DFT results

crystal & space group & functional & result \\
\hline
rhombohedral CdK₂O₆Se₂ & No. 166 & DFT-r2SCAN & field gradient Vzz (K) -0.29 ×10²¹ V/m²; field gradient's asymmetry (K) 0.00; quadrupole coupling size (K) 0.426 MHz; highest NQR line (K) 0.213 MHz; field gradient Vzz (Cd) -3.19 ×10²¹ V/m²; field gradient's asymmetry (Cd) 0.00 \\
cubic ZrNi₄Sn intermetallic & No. 216 & DFT-r2SCAN & volume 13.5 Å³ per atom \\